amorphous SiO<sub>2</sub> surface bearing 4.1 OH groups per nm², bis(2,4-dimethylpentadienyl)ruthenium adsorbed on a full inhibitor layer of (dimethylamino)trimethylsilane (bound by SiMe3(NMe2) + H* → SiC3H9* + C2H7N; 2.8 per nm²), 1.45 nm² cell | rev-vdW-DF2//r2SCAN+rVV10 (remark: not checked against measurements; one patch of a glass that a learned potential made; the slab has a lower form) | molecular E<sub>ads</sub>, negative for exothermic adsorption -0.52 eV